Crystal, Space group, Case, Theory, Result
Be3Hg3SeTe5, No. 156, -1% uniaxial strain along [0001], r2SCAN, V/N 27.7 Å^3/atom
MnFe2CoNi2, Pmmm, -, PBEsol, magnetization M 1.92 μB per atom
Al3PtRu2, No. 65, -, MACE-MPA-0 (machine-learned potential), compression modulus 222 GPa
Ca2HgO3, No. 71, -, TM, calculated smallest direct gap 1.456 eV
CdIn6Sr2, No. 164, -, r2SCAN+rVV10+SOC, V/N 27.3 Å^3/atom
AgAuIn4Ni2, No. 10, -, r2SCAN, mean bond length between the In site and its 6 nearest neighbours 2.754 angstrom
CSe2 (carbon diselenide), No. 136, at 2 GPa, LDA, min. optical phonon freq. at Γ (imag. as negative) 30.07 cm⁻¹
Ba2RuS6Sr, No. 87, -, PET-OMat-S (machine-learned potential), V/N 25.4 Å^3/atom